Task: estimate the DLPNO-CCSD(T)/CBS//B3LYP-D4 plus ωB97M-V/SMD solvation result for the aqueous cleavage of the Si-Cl bond of Si(SiH3)3-Cl (a cluster model of silicon after a halogen's etch) by F⁻ (no further explicit waters, etchant at 1 mol/L, direct path with no adduct) (remark: this method missed its lab check; with so few waters the separated reactants lie too high, so the etchant seems too reactive).
Answer: free energy of the pre-reaction complex with respect to the isolated reactants at 25 °C 17.0 kJ mol⁻¹ and ΔG of the product complex vs. separated reactants (25 °C) -104.4 kJ mol⁻¹

Q: What does PBE0-D3(BJ)/SMD//B3LYP-D4 give for HF/AcOH-induced Si–O scission in Si(OH)2F-OSiH3 (a cluster mimicking SiO2) in aqueous medium (associative route in 1 M pre-associated etchant with 3 extra explicit solvent waters) (remark: this method missed its lab check)?
A: The free energy of the pre-reaction complex with respect to the isolated reactants at 25 °C is 14.4 kJ mol⁻¹, the Gibbs free energy change at 25 °C from the separated reactants to transition state 1 (Si-F bond-forming step) is 42.1 kJ mol⁻¹, the free energy of intermediate 1 (adduct) at 25 °C with respect to the separated reactants is 16.5 kJ mol⁻¹, the ΔG‡(TS2, H transfer) measured from the separated reactants at 25 °C is 29.6 kJ mol⁻¹, the ΔG(separated reactants → adduct Int2) at 25 °C is 32.1 kJ mol⁻¹ and the Gibbs free energy of TS3 (Si-O bond cleavage) relative to the separated reactants at 25 °C is 37.1 kJ mol⁻¹.

Q: What does ωB97M-V/SMD//B3LYP-D4 give for the aqueous cleavage of the Sn-O bond of Sn(OH)3-OIn(OH)2(H2O) (a cluster model of an oxide of In, Ga, Zn or Sn, such as IGZO or ITO) by HCl (microsolvated by 3 additional H2O, c(preassociated etchant) = 1 mol/L, entering ligand first adds to the metal center) (remark: this method missed its lab check; includes the metal's uptake of water; the metal may hold too few waters; forms with a further bridge, which can be much lower, were left out)?
A: The free energy of the pre-reaction complex with respect to the isolated reactants at 25 °C is -127.0 kJ mol⁻¹, the Gibbs free energy change at 25 °C from the separated reactants to transition state 1 (Sn-Cl bond-forming step) is -110.3 kJ mol⁻¹, the free energy at 25 °C of the intermediate with the bond unbroken and a new non-aqua ligand on the metal centre, relative to the isolated reactants is -142.8 kJ mol⁻¹, the ΔG of TS2 vs. separated reactants (Sn–O cleavage, 25 °C) is -79.3 kJ mol⁻¹ and the ΔG of the product complex vs. separated reactants (25 °C) is -95.3 kJ mol⁻¹.

Task: estimate the PBE0-D3(BJ)/SMD//B3LYP-D4 result for the reaction of the HF2⁻ anion with Si(OSiH3)2F–OSiH3 (model compound for SiO2) that cleaves the Si–O linkage in water (with 3 extra explicit water molecules and 1 M etchant, via an associative route) (remark: this method missed its lab check).
Answer: free energy of the pre-reaction complex with respect to the isolated reactants at 25 °C 28.6 kJ mol⁻¹, Gibbs free energy change at 25 °C from the separated reactants to transition state 1 (Si-F bond-forming step) 47.3 kJ mol⁻¹, free energy of intermediate 1 (adduct) at 25 °C with respect to the separated reactants 22.8 kJ mol⁻¹, G_rel of TS2 (Si–F forming, 3 × H transfer, 25 °C, zero at isolated reactants) 60.7 kJ mol⁻¹, ΔG(separated reactants → adduct Int2) at 25 °C 33.9 kJ mol⁻¹ and Gibbs free energy of TS3 (Si-O bond cleavage) relative to the separated reactants at 25 °C 39.3 kJ mol⁻¹